When the etch step H(g) → H (on the site's neighbour Si), with none of the surface's bonds parted (the first reaction of H• near the Ge-Si back bond of (*Si)GeH2(OH)) on Si(111), with one H on each top Si atom (1.15 nm² cell) is calculated with r2SCAN+rVV10, the newly formed Si–H bond distance in the product state is 1.58 angstrom.